monoclinic FeNbO₄ (ferric niobate) [C2/m] was studied in PBEsol+DMFT at 600 K with no U on the anions, paramagnetic, at long wavelengths, where its long-wave refractive index by DMFT equals 2.198.
Within r2SCAN+DMFT at 600 K with no U on the anions, paramagnetic, at long wavelengths, triclinic NiAsO₃ [P1] is found to have a long-wave refractive index by DMFT of 1.973.
Within r2SCAN+DMFT at 600 K with J = 0.93 eV and no U on the anions, paramagnetic, at long wavelengths, monoclinic SrLaNiRuO₆ [Pc] (j: 0.93, double counting: following, bands: r2scan, kelvin: 600, wavelength: 633) is found to have a long-wave refractive index by DMFT of 2.501.
Within r2SCAN+DMFT at 600 K with no U on the anions, paramagnetic, at long wavelengths, perovskite Mn₂CrSbO₆ is found to have a long-wave refractive index by DMFT of 2.13.
orthorhombic MnGaSnO₅ [Pnnm] was studied in PBEsol+DMFT at 600 K with no U on the anions, paramagnetic, at long wavelengths, where its long-wave refractive index by DMFT equals 2.032.
Within r2SCAN+DMFT at 600 K with a U on the anions, paramagnetic, at long wavelengths, AlVO3 [R-3] (double counting: following, bands: r2scan, kelvin: 600, wavelength: 633) is found to have a long-wave refractive index by DMFT of 1.85.
ZnNi9O10 [P-1] was studied in r2SCAN+DMFT at 600 K with no U on the anions, paramagnetic, at long wavelengths, where its long-wave refractive index by DMFT equals 1.99.
Within r2SCAN+DMFT at 600 K with no U on the anions, paramagnetic, at long wavelengths, monoclinic ZnNiSi₂O₆ [C2/c] is found to have a long-wave refractive index by DMFT of 1.735.
Within PBEsol+DMFT at 600 K with no U on the anions, paramagnetic, at long wavelengths, orthorhombic BaFe₂O₄ (barium monoferrite) [Cmc2₁] is found to have a long-wave refractive index by DMFT of 1.89.
orthorhombic InWO₄ [Cmmm] was studied in r2SCAN+DMFT at 600 K with no U on the anions, paramagnetic, at long wavelengths, where its long-wave refractive index by DMFT equals 2.64.
CrSnAsO6 [P42nm] was studied in r2SCAN+DMFT at 600 K with no U on the anions, paramagnetic, at long wavelengths, where its long-wave refractive index by DMFT equals 2.232.
Within PBEsol+DMFT at 600 K with no U on the anions, paramagnetic, at long wavelengths, monoclinic FeO (iron monoxide) [C2/c] is found to have a long-wave refractive index by DMFT of 2.08. Experimentally, FeO (wüstite, Fm-3m) has a refractive index of 2.32 (at 589 nm).
Within PBEsol+DMFT at 1000 K with no U on the anions, paramagnetic, at long wavelengths, iron metagermanate clinopyroxene (double counting: following, bands: pbesol, kelvin: 1000, wavelength: 633) is found to have a long-wave refractive index by DMFT of 2.01.
SrLaMnSbO6 [Pc] was studied in PBEsol+DMFT at 600 K with no U on the anions, paramagnetic, at long wavelengths, where its long-wave refractive index by DMFT equals 2.142.
Within r2SCAN+DMFT at 600 K with no U on the anions, paramagnetic, at long wavelengths, tetragonal Cs₂V₅O₁₃ [I4mm] is found to have a long-wave refractive index by DMFT of 2.144.
trigonal BaCoO₂ [P3₁21] was studied in PBEsol+DMFT at 600 K with no U on the anions, paramagnetic, at long wavelengths, where its long-wave refractive index by DMFT equals 2.052.
triclinic Zn₂Cr₅(PO₄)₆ [P1̄] was studied in r2SCAN+DMFT at 600 K with no U on the anions, paramagnetic, at long wavelengths, where its long-wave refractive index by DMFT equals 1.833.
Within r2SCAN+DMFT at 600 K with no U on the anions, paramagnetic, at long wavelengths, trigonal DyCrTeO₆ [P3̄1c] is found to have a long-wave refractive index by DMFT of 2.086.
Within PBEsol+DMFT at 600 K with no U on the anions, paramagnetic, at long wavelengths, trigonal BaCo₂(PO₄)₂ [P3̄] is found to have a long-wave refractive index by DMFT of 1.657.
rhombohedral NiRuF₆ [R3̄] was studied in r2SCAN+DMFT at 600 K with no U on the anions, paramagnetic, at long wavelengths, where its long-wave refractive index by DMFT equals 1.77.
Within r2SCAN+DMFT at 600 K with no U on the anions, paramagnetic, at long wavelengths, rhombohedral ZnMnCl₄ [R3̄m] is found to have a long-wave refractive index by DMFT of 1.87.
2H-silver iron oxide [P6₃/mmc] was studied in PBEsol+DMFT at 600 K with no U on the anions, paramagnetic, at long wavelengths, where its long-wave refractive index by DMFT equals 2.598.
Within r2SCAN+DMFT at 600 K with no U on the anions, paramagnetic, at long wavelengths, triclinic Li₃V₂(HPO₄)₂(PO₄)₂ [P1] is found to have a long-wave refractive index by DMFT of 1.817.
orthorhombic CaV₂O₅ [Pmmn] was studied in r2SCAN+DMFT at 600 K with no U on the anions, paramagnetic, at long wavelengths, where its long-wave refractive index by DMFT equals 2.23.